Calculated properties

| formula | case | functional | remark | result |
|---|---|---|---|---|
| the gas-phase dissociative ionization e⁻ + MoEtCl3 → MoCl3 + C2H5⁺ + 2 e⁻ | - | r²SCAN-D4//ωB97X-D3(BJ) | not checked against measurements | thermochemical reaction threshold ΔE(0 K) 10.49 eV |
| first intermediate in the aqueous cleavage of the Si-O bond of Si(OH)3-OSi(OH)3 (a cluster model of SiO2) by water (helped by H2SO4) | 3 further explicit waters, etchant at 1 mol/L, its parts already together, associative path; at this point: adduct | ωB97M-V/SMD//B3LYP-D4 | - | Wiberg bond index of the Si–O bond to the leaving group 0.66; charge of the central Si in Knizia's intrinsic atomic orbital scheme 1.89 e; IAO charge on the leaving O -1.02 e |